Calculated properties

## [TiF2(OH)2(H2O)2]⁻(aq), octahedral coordination, spin doublet
B3LYP-D4/C-PCM with 12 explicit outer waters results
mean Ti–F bond distance: 1.929 Å
average Ti–OH bond length: 2.000 Å
Ti–water bond distance (avg.): 2.316 Å
count of donated hydrogen bonds to outer-sphere water: 5
number of H-bonds accepted from outer-shell waters: 8